First-principles data

According to r²SCAN, an O atom (neighbours Zn at 1.90 Å (which has 3 O), In at 2.09 Å (6 O), Zn at 2.10 Å (4 O), In at 2.47 Å (5 O); 3.44 Å from the defect) at an O vacancy (charge +1; the missing O was bonded to 1 In and 3 Zn; nearest metals In at 2.1 Å, Zn at 2.1 Å, Zn at 2.4 Å, Zn at 3.0 Å and Zn at 3.1 Å) in low-density a-InGaZnO4 (ρ = 4.75 g/cm³) (remark: a learned potential made the glass; it may ionize in a larger cell; this form is never the stable one in HSE06) has a local s spin magnetization inside the PAW sphere of 0.006 electrons and a p-orbital spin population in the atom's PAW sphere of 0.038 electrons.

At the LAK on r²SCAN geometries level, an In atom (neighbours O at 2.05, 2.08, 2.08, 2.25 and 2.41 Å; nearest metal Zn at 2.85 Å; 5.02 Å from the defect) at an O vacancy holding one H (charge 0; as H on metal; the missing O was bonded to 2 In, 1 Ga and 1 Zn; nearest metals Zn at 1.9 Å, Ga at 2.0 Å, In at 2.1 Å, In at 2.2 Å and Ga at 3.7 Å) in amorphous In-Ga-Zn oxide (In:Ga:Zn = 3:1:2) (remark: a learned potential made the glass; it may ionize in a larger cell; this form is never the stable one in HSE06) shows a local s spin magnetization inside the PAW sphere of 0.003 electrons, a p-orbital spin population in the atom's PAW sphere of 0.000 electrons and a local d spin magnetization in the PAW sphere of 0.000 electrons.